Computed values

NiFeSi [Pnma, no. 62] was studied in DFT-PBE, where its density equals 6.95 g/cm³, its cohesive energy equals 5.16 eV/atom and its states at Fermi level equals 0.69 per eV per atom. Within DFT-PBE, InPd₂Hf₂ [P4₂/mnm, no. 136] is found to have a density of 11.80 g/cm³, an energy above competing phases of -47 meV/atom, a cohesive energy of 5.14 eV/atom and a states at Fermi level of 0.58 per eV per atom. Within DFT-r2SCAN, GaCuTh [P6₃/mmc, no. 194] is found to have a density of 9.61 g/cm³, an energy above competing phases of 10 meV/atom, a cohesive energy of 4.68 eV/atom and a states at Fermi level of 0.52 per eV per atom. Within r²SCAN+rVV10, BAsO₃ [R3c, no. 161] is found to have a density of 3.44 g/cm³, an energy above competing phases of 78 meV/atom and a cohesive energy of 5.44 eV/atom. Within DFT-r2SCAN, PtMnSc₂ [Fm3̄m, no. 225] is found to have a density of 7.71 g/cm³, a cohesive energy of 4.91 eV/atom and a states at Fermi level of 1.178 per eV per atom. Within rev-vdW-DF2, ZrNa₂S₃ [Imm2, no. 44] is found to have a density of 3.10 g/cm³. Mg₃LiS₂Br₃ [P3m1, no. 156] (no spin) was studied in r²SCAN+rVV10, where its density equals 3.27 g/cm³ and its cohesive energy equals 3.60 eV/atom. Within DFT-r2SCAN, CuCaAs [P6₃/mmc, no. 194] is found to have a density of 4.98 g/cm³ and a cohesive energy of 3.90 eV/atom.